| Crystal | Space group | System | Method | Remark | Result |
|---|---|---|---|---|---|
| C26H16O2 | P21/c | +1% (010) biaxial strain | DFT (LDA) | - | calculated smallest direct gap 1.860 eV |
| Ti2W2CoAl7 | Imm2 | - | DFT-r2SCAN | - | ΔHf -0.2 eV/atom |
| Ba3SrAu2O | C2/m | -0.5% [010] uniaxial strain | DFT-PBEsol | doubtful: it relaxed to a cell whose proportions differ from the given one's by over 8% | V/N 31 Å^3/atom |
| NbZn4 | R-3m | fixed NbAu4 cell | PBEsol+DMFT | - | max. long-lived d moment (PM state) 0.230 Bohr magnetons; highest instantaneous on-site magnetic moment of the d electrons 1.797 Bohr magnetons; quasiparticle mass enhancement factor m*/mb 1.118 |
| RbCrTeO6 | P312 | at 5 GPa | DFT-HSE06 | - | V/N 14 Å^3/atom |
| chalcopyrite-type ZnSnSb2 | - | +1.5% [100] uniaxial strain | DFT-r2SCAN | - | ΔE vs. the undeformed cell 1.075 meV/atom; uniaxial stress (tension positive) 0.741 GPa |
| PbCdSn2Se4 | Cmmm | - | DFT-PBEsol | - | relative energy E_rel (reference: P2/m ordering) -13.62 meV/atom |
| TaSn2S4Se2 | P3m1 | - | HSE06+D3(BJ) | doubtful: it includes the strain energy of another functional's geometry | ΔHf -0.4 eV/atom |